| Formula | Symmetry | Theory | K0 [GPa] |
|---|---|---|---|
| Sr2NiIr2 | Immm | DFT-r2SCAN | 94 |
| calcium thiocyanate | C2/c, No. 15 | DFT-r2SCAN | 33 |
| Sr2ZrPd3As4 | P-4m2 | DFT-r2SCAN | 86 |
| Zn₈AgMg₃ | R3m, No. 160 | DFT-r2SCAN | 81 |
| RhLa₄Si₃ | Pmm2, No. 25 | DFT-r2SCAN | 64 |
| Ti₅Al₂N₃ | R3̄m, No. 166 | DFT-r2SCAN | 182 |
| Au₂Ag₃Mg | R32, No. 155 | DFT-r2SCAN | 109 |
| Mn₂NpSi₂ | I4/mmm, No. 139 | DFT-r2SCAN | 86 |